DFT results

Q: What does r2SCAN+rVV10 give for the reaction O-H* + InCp → O-In* + CpH (InCp = (cyclopentadienyl)indium) on a-SiO<sub>2</sub> with an OH site density of 4.1 sites/nm² (supercell area of 1.45 nm²) (remark: one patch of a glass that a learned potential made; the slab has a lower form)?
A: The zero-point correction to the transition-state energy (relative to the separated reactants) is -0.13 eV.